DFT results

Ag3Ga7 [C2/m] by r²SCAN -> interband ε2 at 0.5 eV 152, interband ε2 at 0.75 eV 97, interband ε2 at 1 eV 65, interband ε2 at 1.25 eV 53, interband ε2 at 1.5 eV 42, interband ε2 at 2 eV 26
Ni2CrS4 [Imma] by r²SCAN -> resistivity–mean free path product along the worst axis 40.9 ×10⁻¹⁶ Ω m², spin polarisation of the current 68 %
MgHgS2 [#8] by r²SCAN -> r2SCAN Eg w/o SOC 1.49 eV
ScAsO4·H2O [#2] by r²SCAN -> calculated Eg^dir 5.12 eV
Ba2Cu2SbO6 [#12] by r²SCAN+U -> density of states at the Fermi energy including spin-orbit interaction 0.33 per eV per atom
Na6(PO4)2·H2O [#15] by r²SCAN -> mean Bader atomic volume of sodium 8.3 Å3, mean Bader atomic volume of hydrogen 1.6 Å3, mean Bader atomic volume of phosphorus 2.8 Å3, mean Bader atomic volume of oxygen 17.0 Å3
Pd2SnP [#62], tin-119 Mössbauer spectra by r²SCAN -> isomer shift at Sn nuclei (CaSnO3 or SnO2 standard) 2.13 mm/s, ΔEQ(Sn) -1.43 mm/s, principal component of the electric field gradient at the tin site 15.6 ×10²¹ V/m², ηQ(Sn) 0.83
MoCrSi4 [#123] by r²SCAN -> real part of the dielectric function at 633 nm 23, Im(ε) at 633 nm 8.9
HgS [P42/mnm] by r²SCAN+rVV10 -> number of 5d electrons per mercury atom in filled states 9.9, Hg 5d-band center vs. EF (occupied states) -6.50 eV, number of 3p electrons per sulfur atom in filled states 5.0, S 3p-band center vs. EF (occupied states) -2.73 eV
Li4P4O8N4H4·4H2O [#2] by r²SCAN shifted to the HSE06 gap -> refractive index in the long-wavelength limit 1.55, ε_inf 2.40, refractive index at a wavelength of 589 nm 1.56, long-wavelength birefringence 0.030, refractive-index anisotropy at 589 nm 0.030, Abbe no. 75
SrCaTiO4 [#107] by r²SCAN -> bandgap pressure coefficient αP 12.3 meV/GPa, calculated volumetric deformation potential of the energy gap -1.81 eV, bulk modulus 147 GPa
Ca2Pt3Sn [#166] by r²SCAN -> reflectance at 450 nm 58 %, reflectance at 550 nm 63 %, reflectance at 633 nm 67 %, reflectance at 650 nm 68 %
Sn2TeSe [#166] by r²SCAN+rVV10 -> principal component of the electric field gradient at the tellurium site 4.77 ×10²¹ V/m², ηQ(Te) 0.00, principal component of the electric field gradient at the selenium site -3.78 ×10²¹ V/m², ηQ(Se) 0.00
CaZrAl4 [#216] by r²SCAN -> g(EF) 0.68 per eV per atom
HfMnRu2 [#123] by r²SCAN -> number of 5d electrons per hafnium atom in filled states 2.9, Hf 5d-band center vs. EF (occupied states) -2.93 eV, number of 3d electrons per manganese atom in filled states 5.5, Mn 3d-band center vs. EF (occupied states) -2.84 eV, number of 4d electrons per ruthenium atom in filled states 7.4, Ru 4d-band center vs. EF (occupied states) -2.44 eV
Ba3Bi4O [#14] by r²SCAN+rVV10 -> second-order elastic constant C44 13.7 GPa, second-order elastic constant C55 16.6 GPa, second-order elastic constant C66 14.5 GPa, second-order elastic constant C15 -0.3 GPa, second-order elastic constant C25 -2.1 GPa, second-order elastic constant C35 0.6 GPa